First-principles data

| formula | case | functional | result |
|---|---|---|---|
| the second transition state in the aqueous cleavage of the Si-Ge bond of SiH2(OH)-GeH3 (a cluster model of SiGe) by HF with H3O⁺ | 3 further explicit waters, etchant at 1 mol/L, its parts already together, associative path; at this point: Si-Ge breaks and 2 H transfers | ωB97M-V/SMD//B3LYP-D4 | Wiberg bond index of the Si–Ge bond to the leaving group 0.25; intrinsic atomic orbital partial charge on the central silicon atom 1.36 e; q_IAO(leaving Ge) -0.34 e |
| the first transition state in the aqueous cleavage of the Si-Ge bond of Si(GeH3)(OH)2-GeH3 (a cluster model of SiGe) by water | 6 further explicit waters, in pure water, associative path; at this point: Si-O forms | ωB97M-V/SMD//B3LYP-D4 | Wiberg bond index of the Si–Ge bond to the leaving group 0.85; intrinsic atomic orbital partial charge on the central silicon atom 1.18 e; q_IAO(leaving Ge) 0.07 e; Wiberg bond index of the forming Si–O bond 0.20 |
| the first transition state in the aqueous oxidation of the Si-Ge bond of SiH(GeH3)(OH)-GeH3 (a cluster model of SiGe) by H2O2 with HF | 3 further explicit waters, etchant at 1 mol/L, its parts already together, multistep oxidation; at this point: Si-O forms and 5 H transfers | ωB97M-V/SMD//B3LYP-D4 | Wiberg bond index of the Si–Ge bond to the leaving group 0.96; intrinsic atomic orbital partial charge on the central silicon atom 0.72 e; q_IAO(leaving Ge) 0.19 e; Wiberg bond index of the forming Si–O bond 0.31 |
| second transition state (TS2) on the pathway in which OH⁻ attacks SiF3-Ge(SiH3)3 (a cluster representing SiGe) in water and breaks its Si–Ge bond | 3 further explicit waters, etchant at 1 mol/L, associative path; at this point: Si-Ge breaks | ωB97M-V/SMD//B3LYP-D4 | Wiberg bond index of the Si–Ge bond to the leaving group 0.18; intrinsic atomic orbital partial charge on the central silicon atom 2.04 e; q_IAO(leaving Ge) -0.56 e |
| second transition structure along the aqueous reaction pathway for F⁻-mediated Si–Ge scission in SiGe modeled as a Si(OH)2F-GeH3 cluster | 3 further explicit waters, etchant at 1 mol/L, associative path; at this point: Si-Ge breaks | ωB97M-V/SMD//B3LYP-D4 | Wiberg bond index of the Si–Ge bond to the leaving group 0.25; intrinsic atomic orbital partial charge on the central silicon atom 1.96 e; q_IAO(leaving Ge) -0.34 e |
| first intermediate in the cleavage of the Si–Ge bond of the SiGe cluster model Si(OH)3-Ge(GeH3)3 by HF2⁻ in water | 3 further explicit waters, etchant at 1 mol/L, associative path; at this point: adduct | ωB97M-V/SMD//B3LYP-D4 | Wiberg bond index of the Si–Ge bond to the leaving group 0.80; intrinsic atomic orbital partial charge on the central silicon atom 1.63 e; q_IAO(leaving Ge) -0.24 e; Wiberg bond index of the newly formed Si–F bond 0.41 |
| the second transition state in the aqueous oxidation of the Si-Ge bond of Si(OH)2-Ge on an edge of a ten-atom cage cut from silicon and capped with H, as on a (100) face, with Si elsewhere (a cluster model of SiGe) by HO2⁻ | 3 further explicit waters, etchant at 1 mol/L, multistep oxidation; at this point: Ge-O forms, Si-Ge breaks, O-O breaks and H transfer | ωB97M-V/SMD//B3LYP-D4 | Wiberg bond index of the Si–Ge bond to the leaving group 0.39; intrinsic atomic orbital partial charge on the central silicon atom 1.41 e; q_IAO(leaving Ge) -0.30 e |
| first TS of aqueous H2O2-mediated Si-Ge bond oxidation in the SiGe model cluster Si(GeH3)(OH)2-GeH3 | 1 further explicit water, etchant at 1 mol/L, multistep oxidation; at this point: Si-O forms and 2 H transfers | ωB97M-V/SMD//B3LYP-D4 | Wiberg bond index of the Si–Ge bond to the leaving group 0.77; intrinsic atomic orbital partial charge on the central silicon atom 1.25 e; q_IAO(leaving Ge) 0.03 e; Wiberg bond index of the forming Si–O bond 0.48 |